Simulation summary

- monoclinic HfO2 in P21/c, W on Hf's site next to interstitial H, net spin 2 μB at charge -1 and 1 μB at charge -2, in a metastable form at charge -1: DD-r2SCAN (remark: such values missed their lab check) vertical photoionisation energy for electron release from charge state -2 2.76 eV
- c-In2O3, pair made of substitutional N on the O site and substitutional Mg on the In site, charge +1, spin 1/2, on the In site with 6 O at a mean 2.19 Å, about C1 symmetry, nucleus: In with 5 O at 2.12 to 2.24 Å and 1 N at 2.29 Å, 2.29 Å from the atom with the most spin: PBEsol on HSE06 geometries N↑ − N↓ in the atom's Voronoi cell -0.001 electrons
- ordered Hf0.5Zr0.5O2 in #7, pair made of substitutional Ta on the Hf site and substitutional F on the O site, polar orthorhombic phase, Hf and Zr in alternate (001) planes, charge -1, spin 1/2, on the O site with 2 Hf and 2 Zr at a mean 2.19 Å, about C1 symmetry, nucleus: O with 1 Ta at 2.09 Å, 2 Zr at 2.09 to 2.10 Å and 1 Hf at 2.48 Å, 2.09 Å from the atom with the most spin: PBEsol on HSE06 geometries (remark: this charge is never the stable one) ¹⁷O isotropic hyperfine coupling constant -0.17 MHz, anisotropic part b of the ¹⁷O hyperfine interaction (A∥ = a_iso + 2b) -5.41 MHz, e²qQ/h for ¹⁷O -1.93 MHz, N↑ − N↓ in the atom's Voronoi cell 0.058 electrons
- zincblende GaAs, pair made of H in an interstitial position and an As-site vacancy, overall spin moment 1 μB when the defect charge is -1, 0 μB when it is -2: HSE (remark: one charge is never the lowest (negative U); the same atoms are lower as another defect; such values missed their lab check) E(q = -1, Req of q = -2) − E(q = -1, Req of q = -1) 0.44 eV, E(q = -2, Req of q = -1) − E(q = -2, Req of q = -2) 0.67 eV